Br-covered Ge(111), reaction H2(g) + Br* → H* + HBr(g) (exchange with a surface group; the two bonds swap partners) at a surface Ge atom, 1.25 nm² cell by RPBE//r²SCAN+rVV10 (remark: not checked against measurements; a higher saddle may lie on the way) → energy barrier measured from the adsorbed state 1.28 eV, transition-state energy relative to the separated reactants 2.26 eV, barrier for the back reaction of the adsorbed products 1.91 eV, energetic span of the reaction path, desorption included (largest rise from any state to a later one) 2.26 eV
model SiOCH: methylated a-SiO2, 2.8 Si-CH3 nm⁻², 1.4 OH nm⁻², reaction MeSH → SMe* + H* (by S-H scission, opening one of the surface's Si-O bonds; MeSH = methanethiol), A = 1.45 nm² per cell by ωB97M-V//r²SCAN+rVV10 (remark: r2SCAN+rVV10 missed its lab check on barriers; one patch of a glass that a learned potential made; the slab may have a lower form) → reaction barrier from the adsorbed state 1.61 eV, transition-state energy relative to the separated reactants 1.07 eV
otherwise H-covered Si(001)-2×1, reaction BH3(g) → BH2* + H* (dissociative adsorption) at the two atoms of one dimer (bare Si and bare Si), 2.36 nm² cell by RPBE//r²SCAN+rVV10 (remark: r2SCAN+rVV10 missed its lab check on barriers; a higher saddle may lie on the way; the saddle covers only a later part of the step) → E_act, measured from the start of the reaction coordinate 0.04 eV, transition-state energy relative to the separated reactants -1.71 eV, backward reaction barrier 0.07 eV
Mo(110) (clean surface), reaction MoOCl4 → MoOCl3* + Cl* at a full inhibitor layer of butanethiol (bound by BuSH → C4H9S* + ½ H2; 5.9 per nm²), less one molecule per cell,, A = 1.54 nm² per cell by rev-vdW-DF2//r²SCAN+rVV10 (remark: not checked against measurements; an unconfirmed saddle; its electronic state is in doubt; the inhibitors move aside, over an unknown barrier) → reaction barrier from the adsorbed state 0.06 eV